Computed values

Task: estimate the r2SCANh result for SnGa₄AlLa₃O₁₄ in #143 (remark: doubtful: it includes the strain energy of another functional's geometry).
Answer: alloy formation enthalpy from the P321 parent compounds La₃Ga₅SnO₁₄ and La₃Al₅SnO₁₄ -1.527 meV per atom